DFT results

Task: estimate the PBE result for gamma′-Ni3Al.
Answer: average volume per atom 11.3 Å^3/atom

Q: What does PET-OMat-S (machine-learned potential) give for Zr3Sn3N8 [R-3m]?
A: The E_form is -0.62 eV atom⁻¹.

Task: estimate the AM05 result for SnTiO4 [F-43m].
Answer: average volume per atom 26.7 Å^3/atom

Experimentally, BeSiN2 (Pna21) has a = 2.869, c = 4.668 Å (mean value; basic cell, superstructure ignored, on the paper's own axes). Experimentally, BeSiN2 (Pna21) at ambient pressure has a density of 3.24 g/cm³ (298 K, X-ray).
Q: What does PBE give for orthorhombic BeSiN2 [Pna2_1] (under an applied pressure of 2.5 GPa)?
A: The cell parameter a is 4.983 Å, the unit cell dimension b is 5.753 Å, the c lattice constant is 4.684 Å, the ρ is 3.221 g/cm3, the mean nearest-neighbor separation is 1.749 Å and the mean Be-site bond distance (CN = 4) is 1.770 Å.

In experiments on SiC (F-43m), the electron mass is 0.32 m_e (3C, conductivity).
Task: estimate the LDA result for 3C-SiC.
Answer: CBM effective mass 0.29 mₑ

Q: What does PBE give for gamma-brass (Cu5Zn8) (+0.5% equibiaxial strain in (001))?
A: The strain energy is 0.282 meV per atom and the mean in-plane stress (negative in compression) is 1.014 GPa.

Q: What does rVV10 give for BiI3-type FeCl3 (+3% [11-20] uniaxial strain, lateral dimensions fixed) (remark: not the ground state)?
A: The net magnetization is 1.25 μB per atom.

Task: estimate the PBEsol result for Si2CN4 [Aea2] (+2.4% equibiaxial strain in (001)).
Answer: calculated direct band gap 4.286 eV